DFT results

PBEsol run on Cu9TiPt2 (P4/mmm), same cell size and shape as Pt2NiCu9 finished: D(E) averaged from about 0.4 eV below to about 0.4 eV above E_F = 0.593 states/eV per atom
PBE run on CdZnSSe (P3m1), at 4 GPa finished: lowest zone-center optical phonon frequency (negative if imaginary) = 25.15 cm⁻¹
MACE-MPA-0 (machine-learned potential) run on AlPtW6 (Pm-3) finished: K_0 = 326 GPa
LDA run on CuAu-ordered AlGaAs2, biaxially strained by +1% in the (001) plane finished: lowest zone-center optical phonon frequency (negative if imaginary) = 83.20 cm⁻¹
PBEsol run on ZrSrO3 (Imma) finished: maximum distance from Zr to its first-shell neighbors = 2.092 Å
PBEsol run on Bi2PbMg (P4/mmm), biaxially strained by -1.2% in the (001) plane (remark: doubtful) finished: strain-induced change in total energy = 1.798 meV atom⁻¹
PET-MAD-S 1.6 (machine-learned potential) run on HgBe4SSe4 (Imm2) finished: mean atomic volume = 19 Å3/atom
r2SCAN run on Sn9Pb (C2), at 4 gigapascals finished: electronic DOS g(E_F) = 0.361 states/eV per atom